Computed values

Q: What does G0W0 from HSE06 with spin-orbit coupling give for Bi2GeSe4 [R-3m]?
A: The E_inv (G0W0, negative for inverted bands) is 0.49 eV and the G₀W₀ margin of the topological class is 0.49 eV.

Task: estimate the G0W0 from HSE06 with spin-orbit coupling result for 1T-hafnium ditelluride.
Answer: E_inv (G0W0, negative for inverted bands) 0.65 eV and G₀W₀ margin of the topological class 0.65 eV

Q: What does G0W0 from HSE06 with spin-orbit coupling give for Bi2LiAsTe2 [P-3m1]?
A: The E_inv (G0W0, negative for inverted bands) is -0.25 eV, the G₀W₀ margin of the topological class is 0.24 eV and the persistent inversion energy in the single-shot GW approximation is -0.24 eV.

Q: What does G0W0 from HSE06 with spin-orbit coupling give for lonsdaleite germanium?
A: The E_inv (G0W0, negative for inverted bands) is 0.48 eV and the G₀W₀ margin of the topological class is 0.48 eV.

Task: estimate the G0W0 from HSE06 with spin-orbit coupling result for BiPtLa2Sb [P-6m2].
Answer: E_inv (G0W0, negative for inverted bands) -0.32 eV, G₀W₀ margin of the topological class 0.32 eV and persistent inversion energy in the single-shot GW approximation -0.32 eV

Q: What does G0W0 from HSE06 with spin-orbit coupling give for thallium antimony sulfide [R-3m]?
A: The E_inv (G0W0, negative for inverted bands) is 0.46 eV and the G₀W₀ margin of the topological class is 0.46 eV.

Task: estimate the G0W0 from HSE06 with spin-orbit coupling result for hafnium dodecaboride [Fm-3m].
Answer: E_inv (G0W0, negative for inverted bands) -0.53 eV and G₀W₀ margin of the topological class 0.53 eV

Q: What does G0W0 from HSE06 with spin-orbit coupling give for HgAuSrNaAs2 [Pmma]?
A: The E_inv (G0W0, negative for inverted bands) is -0.50 eV, the G₀W₀ margin of the topological class is 0.50 eV and the persistent inversion energy in the single-shot GW approximation is -0.50 eV.

Task: estimate the G0W0 from HSE06 with spin-orbit coupling result for BiIn2BaSb [P2/m].
Answer: E_inv (G0W0, negative for inverted bands) 0.15 eV, G₀W₀ margin of the topological class 0.15 eV and persistent inversion energy in the single-shot GW approximation 0.15 eV